Computed values

We ran r2SCAN with HSE06 band edges on Mg on Al's site in AlF3 (Cmcm) (site 4a at 0 0 0, in the growth that favours it most) (remark: further charges may be stable) and found that its formation energy with the Fermi level at midgap is -0.82 eV.
When the Sr-N pair (Sr(Hf)–N(O)) in monoclinic HfO2 (P2_1/c) is calculated with HSE06 (remark: the host may rearrange around N_O(+3); the host may rearrange around Sr_Hf(0)), the association energy ((N(O)–Sr(Hf))^{•••} formed from N(O)^{•••} + Sr(Hf)^{×}, > 0 is attractive) is 2.84 eV.